r2SCAN+rVV10 predicts that a top Cd atom (originally bonded to 7 F) carrying 2 hfac (the surface has 2 F fewer) on (111) CdF$_2$ (1.50 nm² cell) has a Bader charge of the Cd atom of 1.52 e, a total Bader charge of the ligands of -1.53 e, an outward displacement of the Cd atom of 0.18 Å, a length of the Cd atom's shortest bond to the surface of 2.26 Å and a number of the Cd atom's remaining bonds to the surface of 5.